Na2MgSe2 in Ibam
functional: r2SCAN with spin–orbit coupling
valence spin splitting: 0.00 meV
valence spin splitting coefficient α: 0.00 eV Å
conduction spin splitting: 0.00 meV
conduction spin splitting coefficient α: 0.00 eV Å

B6Ca2O11 in P2_1/c
functional: r2SCAN with spin–orbit coupling
valence spin splitting: 0.00 meV
valence spin splitting coefficient α: 0.00 eV Å
conduction spin splitting: 0.00 meV
conduction spin splitting coefficient α: 0.00 eV Å

OSi2Sr6 in P2_1/c
functional: r2SCAN with spin–orbit coupling
valence spin splitting: 0.00 meV
valence spin splitting coefficient α: 0.00 eV Å
conduction spin splitting: 0.00 meV
conduction spin splitting coefficient α: 0.00 eV Å

Ca5NbN5 in Cm
functional: r2SCAN with spin–orbit coupling
valence spin splitting: 0.00 meV
conduction spin splitting: 0.00 meV

Ga2TeS2 in Cc
functional: r2SCAN with spin–orbit coupling
valence spin splitting: 65 meV
conduction spin splitting: 30 meV
conduction spin splitting coefficient α: 0.75 eV Å

Ag2F4O2Ru in C2/m
functional: r2SCAN with spin–orbit coupling
valence spin splitting: 0.00 meV
valence spin splitting coefficient α: 0.00 eV Å
conduction spin splitting: 0.00 meV
conduction spin splitting coefficient α: 0.00 eV Å

Rb2CdSnTe4 in I-42m
functional: r2SCAN with spin–orbit coupling
valence spin splitting: 0.00 meV
conduction spin splitting: 0.00 meV
conduction spin splitting coefficient α: 0.11 eV Å

Ca2CdO3 in Immm
functional: r2SCAN with spin–orbit coupling
valence spin splitting: 0.00 meV
valence spin splitting coefficient α: 0.00 eV Å
conduction spin splitting: 0.00 meV
conduction spin splitting coefficient α: 0.00 eV Å

C14H16N2O6S2 in P2_1/c
functional: r2SCAN with spin–orbit coupling
valence spin splitting: 0.00 meV
valence spin splitting coefficient α: 0.00 eV Å
conduction spin splitting: 0.00 meV
conduction spin splitting coefficient α: 0.00 eV Å

RbK3(SeO3)2 in P-3
functional: r2SCAN with spin–orbit coupling
valence spin splitting: 0.00 meV
valence spin splitting coefficient α: 0.00 eV Å
conduction spin splitting: 0.00 meV
conduction spin splitting coefficient α: 0.00 eV Å

Sr3P2 in P-3m1
functional: r2SCAN with spin–orbit coupling
valence spin splitting: 0.00 meV
valence spin splitting coefficient α: 0.00 eV Å
conduction spin splitting: 0.00 meV
conduction spin splitting coefficient α: 0.00 eV Å

Br4PtSr in I-4m2
functional: r2SCAN with spin–orbit coupling
valence spin splitting: 17 meV
valence spin splitting coefficient α: 0.09 eV Å
conduction spin splitting: 21 meV